DFT results

gaseous Ge(SH)3, name: tris(sulfanyl)germanium
functional: binary-encounter-Bethe (BEB) theory on Hartree-Fock orbitals with an ωB97M-V threshold
remark: not checked against measurements
Maxwellian electron-impact ionization rate coefficient at Te = 2 eV: 6.8e-16 m³/s
Maxwellian electron-impact ionization rate coefficient at Te = 3 eV: 4.7e-15 m³/s
Maxwellian electron-impact ionization rate coefficient at Te = 5 eV: 2.7e-14 m³/s
Maxwellian electron-impact ionization rate coefficient at Te = 10 eV: 1.2e-13 m³/s

gaseous TiHF, name: fluorohydridotitanium
functional: binary-encounter-Bethe (BEB) theory on Hartree-Fock orbitals with an ωB97M-V threshold
remark: not checked against measurements; Hartree-Fock's electronic state may differ from DFT's
Maxwellian electron-impact ionization rate coefficient at Te = 2 eV: 2.7e-16 m³/s
Maxwellian electron-impact ionization rate coefficient at Te = 3 eV: 1.6e-15 m³/s
Maxwellian electron-impact ionization rate coefficient at Te = 5 eV: 8.6e-15 m³/s
Maxwellian electron-impact ionization rate coefficient at Te = 10 eV: 3.8e-14 m³/s